DFT results

We ran DFT (PBE) on diamond-cubic Ge (space group Fd-3m) (at 3 GPa) and found that its cell length a is 5.672 Å, its D_calc is 5.288 g/cm^3, its nearest-neighbor distance averaged over all atoms is 2.456 Å and its mean Ge-site bond distance (CN = 4) is 2.456 Å. When Ge (diamond cubic, Fd-3m) at ambient pressure is measured, the density is 5.323 g/cm³ (293 K). When Ge (diamond, Fd-3m) at ambient pressure is measured, a = 5.66 Å.